Crystal & System & Functional & Remark & Result \\
\hline
V_O–H complex near the a-HfO2/a-InGa3Zn2O8 interface & distance from interface 2 into the amorphous HfO2: 0.1 Å & HSE06 & one site in one model; one charge is only metastable; the glass itself may hold the carrier; the passivant doesn't stay bonded at the defect; a nearby site is lower; a lower state of another sort isn't counted; this method missed its lab check & Fermi level above the amorphous InGa3Zn2O8 VBM at which charge states +3 and +1 have equal formation energy 3.14 eV \\
V_GaH_3 near the interface of amorphous Al2O3 on amorphous InGa3Zn2O8 & distance from interface 1 into the amorphous InGa3Zn2O8: 2.2 Å & HSE06 & one site in one model; includes a wider rearrangement of the stack; this method missed its lab check & Fermi level above the amorphous InGa3Zn2O8 VBM at which charge states +3 and +2 have equal formation energy 1.07 eV; Fermi level above the amorphous InGa3Zn2O8 VBM at which charge states +2 and 0 have equal formation energy 1.19 eV \\